First-principles data

Ba3Cu2Ga (Cmcm) by r²SCAN → formation energy -0.12 eV per atom
CrNi2Ir (I4/mmm) by r²SCAN → formation energy -0.04 eV per atom
BiOS (P-1) by r²SCAN+rVV10 → formation energy -0.98 eV per atom
TiMn3RuP4 (P21/m) by r²SCAN+rVV10 → formation energy -0.73 eV per atom